Calculated properties

compound & case & functional & Si-O distance at the transition state (a bond that the reaction forms) [Å] & Ge-H distance at the transition state (a bond that the reaction forms) [Å] & oxygen–hydrogen separation in the transition state for the bond that breaks [Å] & silicon–germanium separation in the transition state for the bond that breaks [Å] \\
\hline
H-covered Ge(111) with one adatom bound to each topmost Ge & etch step (*Ge)SiH(OH)2 + H2O(g) → *GeH + SiH(OH)3(g) (H2O breaking the last Si-Ge back bond), cell area 1.25 nm² & r2SCAN+rVV10 & 1.85 & 2.49 & 0.99 & 3.02 \\